Simulation summary

DFT-PBEsol predicts that V3Cu4 (Fmmm, #69) has a rigidity modulus of 56 GPa and a Young's modulus E of 152 GPa.

DFT-r2SCAN gives Sr2La2Sc2O7S (Cmmm) a rigidity modulus of 58 GPa and a Young's modulus E of 147 GPa.

DFT-r2SCAN gives FeAlCrO4 (P4122, #91) a rigidity modulus of 90 GPa and a Young's modulus E of 236 GPa.

DFT-r2SCAN gives CaAlRhO4 (Pnma) a rigidity modulus of 102 GPa and a Young's modulus E of 261 GPa.